formula; system; method; remark; result
one W atom on free-standing monolayer h-BN with a Stone-Wales defect; at the transition state for passing through; r²SCAN+rVV10; the atom heals the defect; energy cost of deforming the sheet 0.52 eV
c-In₂O₃; Be_{In} center, In site in a shell of 6 O, mean radius 2.19 Å, charge states 0 and -1 with net moments of 1 μB and 0 μB respectively; HISS; "the same atoms are lower as another defect; such values missed their lab check"; "lattice relaxation energy in charge state 0, starting from the relaxed structure of charge state -1 1.22 eV; Huang–Rhys factor S for relaxation in charge state 0 from the geometry of charge state -1 39; energy of the effective phonon mode at charge 0, 1D configuration coordinate for the 0/-1 transition 28 meV; lattice relaxation energy in charge state -1, starting from the relaxed structure of charge state 0 1.30 eV; Huang–Rhys factor S for relaxation in charge state -1 from the geometry of charge state 0 38; energy of the effective phonon mode at charge -1, 1D configuration coordinate for the 0/-1 transition 31 meV"
4H-SiC; V_{C}–V_{C} center, C_h–C_k site pair, M(q = +3) = 1 μ_B, M(q = +2) = 0 μ_B; HSE06 + one-dimensional multiphonon theory; "the pair isn't bound at some charges; one vibration describes it poorly; the repulsion is overstated; such values missed their lab check badly, and real capture can be far faster"; "hole-capture cross section of the +2 charge state at room temperature, direct multiphonon process 5.1e-21 cm²; hole-capture cross section of the +2 charge state at 150 K, direct multiphonon process 1.6e-22 cm²; hole-capture cross section of the +2 charge state at 450 K, direct multiphonon process 2.7e-20 cm²; direct multiphonon rate coefficient for hole capture at room temperature into the defect with initial charge q = +2 4.7e-14 cm³/s; thermal activation energy of σp near 300 K, hole capture by the defect in charge state +2 0.12 eV"
perovskite SrTiO3 with 1 Hf for Ti in 4 formula units; (110) film at -2% biaxial strain, space group P1, pseudocubic axes a ≤ b, single domain at 0 K and fixed strain; r²SCAN+rVV10 with PBEsol's Born charges and ε∞; "this method missed its lab check; for one orientation of the dopants; seems to include a switch that may be irreversible; the cell is polar, so this may be a frozen ferroelectric's response; omits the quantum motion that keeps real SrTiO3 non-polar"; "effective dielectric constant perpendicular to the film plane over a ±1 MV/cm field range 202; induced out-of-plane polarisation at a field of 1 MV/cm, in the stiffer sense 4.96 μC/cm2; energy stored per unit volume at a through-thickness field of 1 MV/cm of the stiffer polarity 2.35 J/cm³"
outward diffusion of N at the W(110) surface; 1.8 N atoms/nm², from its most stable site up to 2.15 Å deep to that on the surface; rev-vdW-DF2; -; "overall barrier height excluding zero-point energy 0.16 eV; ΔE_ZPE (transition state minus initial state) -0.02 eV; kinetic prefactor (300 °C) 6.1e+12 s⁻¹"
Ir(CH₂CHCH₂)₂ on Ir(211); -; rev-vdW-DF2; this method missed its lab check; formation energy, ΔE_form, using solid Ir, CH₄ gas and H₂ gas as references 3.01 eV
vacuum-separated HfO₂ (101) slab containing 6 cation planes and constructed from the non-centrosymmetric orthorhombic structure (space group Pca2_1); 3 adsorbed H₂O per face in a 36 Å² cell, negative face given 1 H⁺ taken from the positive face, polar direction c; r²SCAN+rVV10; not checked against measurements; "mean bond length of oxygen with 3 cation neighbours on the negatively polarised face 2.12 Å; avg. O Bader charge (bound to 3 cations, negative polar face) -1.31 e; avg. OH–cation bond length (OH bound to 1 cation, negative polar face) 2.20 Å; average Bader charge qB of OH attached to 1 cation on the negatively polarised face -0.70 e; average M–OH distance for OH bridging 2 metal centers on the P− side 2.19 Å; mean net charge from Bader analysis of OH with 2 cation neighbours on the polarisation's negative face -0.70 e"
vacuum-separated Hf₀.₅Zr₀.₅O₂ (001) slab containing 8 cation planes and constructed from the non-centrosymmetric orthorhombic structure (space group Pca2_1); polar c axis, alternating Hf and Zr planes, relaxed in-plane lattice parameters, as-cut areas used, clean surfaces labeled by the as-cut polarization; one-shot HSE06 on r²SCAN+rVV10 orbitals and geometries; "not checked against measurements; the film left that phase as it relaxed, and what it became depends on the search"; "slab energy in excess of the bulk crystal divided by the total area of both surfaces 0.846 J m-2; energy with respect to the bulk monoclinic (P21/c) phase 241.3 meV per cation"